Computed values

trigonal HfNZr in P3m1, No. 156 by DFT (r2SCAN) → bulk modulus K 166 GPa
orthorhombic AuHgMg4 in Pmc21, No. 26 by DFT (r2SCAN) → bulk modulus K 59 GPa